crystal, system, functional, remark, contact hyperfine parameter for O-17 [MHz], ¹⁷O hyperfine coupling Axx (smallest-magnitude principal value) [MHz], ¹⁷O hyperfine principal value (intermediate in magnitude) [MHz], ¹⁷O hyperfine coupling Azz (largest-magnitude principal value) [MHz]
amorphous ternary oxide containing gallium and zinc in a mole ratio of 5 to 1, "O atom (neighbours Ga at 1.87 Å (which has 4 O), Ga at 1.89 Å (5 O), Ga at 2.07 Å (5 O); 4.46 Å from the defect) at an O vacancy holding one H (charge 0; as H on metal; the missing O was bonded to 3 Ga; nearest metals Ga at 1.5 Å, Ga at 2.9 Å, Ga at 3.1 Å, Ga at 3.2 Å and Ga at 3.3 Å)", HSE06 on r2SCAN geometries, not checked against measurements; a learned potential made the glass; this form is never the stable one in HSE06, -77.0, -63.0, -63.0, -104